Simulation summary

According to DFT-r2SCAN, a Zn atom (bonded to 4 O; 3.85 Å from the defect) at an O vacancy (charge +2; the missing O was bonded to 2 Ga and 1 Zn; nearest metals Zn at 1.9 Å, Ga at 2.5 Å, Ga at 2.8 Å, Ga at 2.8 Å and Ga at 3.2 Å) in amorphous gallium-zinc oxide (2:1 Ga:Zn) (remark: not checked against measurements; a learned potential made the glass; without the cell's charged background, about 0.2 eV higher per unit of positive charge; with the core hole its sign may differ) has an initial-state Zn 1s binding-energy shift (relative to its element's mean in the defect-free film) of 0.38 eV and an initial-state Zn 1s binding-energy shift (relative to the same atom without the defect) of 0.23 eV.
According to DFT-r2SCAN, a Zn atom (bonded to 4 O; 3.98 Å from the defect) at an O vacancy (charge 0; the missing O was bonded to 5 Zn; nearest metals Zn at 1.9 Å, Zn at 2.0 Å, Zn at 2.1 Å, Zn at 2.4 Å and Zn at 2.6 Å) in amorphous gallium-zinc oxide (1:5 Ga:Zn) (remark: not checked against measurements; a learned potential made the glass; with the core hole its sign may differ) has an initial-state Zn 1s binding-energy shift (relative to its element's mean in the defect-free film) of 0.23 eV and an initial-state Zn 1s binding-energy shift (relative to the same atom without the defect) of 0.36 eV.
According to DFT-r2SCAN, a Zn atom (bonded to 4 O; 3.40 Å from the defect) at an O vacancy holding one H (charge -1; as H on metal; the missing O was bonded to 3 In and 1 Zn; nearest metals In at 2.2 Å, In at 2.2 Å, Zn at 2.3 Å, In at 2.3 Å and In at 3.1 Å) in amorphous In-Zn oxide (In:Zn = 1:2) (remark: not checked against measurements; a learned potential made the glass; it may ionize in a larger cell; metals trap two of the electrons, and in HSE06 such forms are almost never as stable as charge +1; without the cell's charged background, about 0.2 eV higher per unit of positive charge; with the core hole its sign may differ) has an initial-state Zn 1s binding-energy shift (relative to its element's mean in the defect-free film) of -0.17 eV and an initial-state Zn 1s binding-energy shift (relative to the same atom without the defect) of -0.03 eV.
According to DFT-r2SCAN, a Zn atom (bonded to 4 O; 3.83 Å from the defect) at interstitial H (charge -1; as a hydroxyl; nearest metals Zn at 2.3 Å, Zn at 2.3 Å, Zn at 2.6 Å, In at 2.6 Å and In at 2.6 Å) in amorphous indium-zinc oxide (1:5 In:Zn) (remark: not checked against measurements; a learned potential made the glass; metals trap two of the electrons, and in HSE06 such forms are almost never as stable as charge +1; without the cell's charged background, about 0.2 eV higher per unit of positive charge; with the core hole its sign may differ) has an initial-state Zn 1s binding-energy shift (relative to its element's mean in the defect-free film) of -0.10 eV and an initial-state Zn 1s binding-energy shift (relative to the same atom without the defect) of 0.08 eV.